Task: estimate the DFT (PBE) result for orthorhombic Mo3 N2 W1 (Imm2).
Answer: volume 12.2 Å³/atom

Task: estimate the MACE-MPA-0+D3(BJ) (machine-learned potential) result for rhombohedral Li2 O6 Sb1 Ta1 (R-3).
Answer: volume 10.6 Å³/atom

Q: What does DFT (PBEsol) give for orthorhombic Al2 Zn1 (Immm)?
A: The volume is 15.7 Å³/atom.

Q: What does DFT (PBEsol) give for hexagonal C2 Nb1 Si1 (P63mc)?
A: The volume is 12.2 Å³/atom.

Q: What does DFT (PBEsol) give for trigonal Ge3 O8 Si1 (P3m1)?
A: The volume is 19.8 Å³/atom.

Q: What does DFT (PBEsol) give for SiGeO4 (C2221)?
A: The volume is 14.5 Å³/atom.

Q: What does PBE+D3(BJ) give for monoclinic Ga3 In3 Se4 Te2 (Cm)?
A: The volume is 28.6 Å³/atom.

Task: estimate the DFT (PBE) result for δ-Ni2Al3.
Answer: volume 13.9 Å³/atom